First-principles data

crystal	space group	system	theory	remark	295 K Hall concentration (unsigned, from the mean Hall coefficient) [×10²² cm⁻³]	μ$_H$/λ at 295 K (mean free path λ in nm) [cm² V⁻¹ s⁻¹]
K	No. 63	r2SCAN structure, axes a < b < c	r2SCAN + Boltzmann transport with a constant mean free path	this method missed its lab check; in the main functional it relaxed into a higher symmetry	1.29	2.11
Hg$_2$Rb	No. 74	r2SCAN structure, axes a < b < c	r2SCAN + spin-orbit coupling + Boltzmann transport with a constant mean free path	the same calculation in r2SCAN missed its lab check	2.88	0.929
Mo$_3$Se$_4$	No. 148	r2SCAN structure	HSE06 + Boltzmann transport with a constant mean free path	the same calculation in r2SCAN missed its lab check; this method found a gap on its coarse mesh, which may be false	0.236	2.09
ZnPd$_5$P	No. 123	r2SCAN structure	PBEsol + Boltzmann transport with a constant mean free path	the same calculation in r2SCAN missed its lab check	2.03	2.09